DFT results

When cesium magnesium oxide (Cs6MgO4) [P63mc] is calculated with r²SCAN+rVV10, the magnetic moment is 0.00 μB per atom.
We ran r²SCAN+rVV10 on CaPd3P16F48 [R3m] and found that its formation energy is -2.42 eV per atom.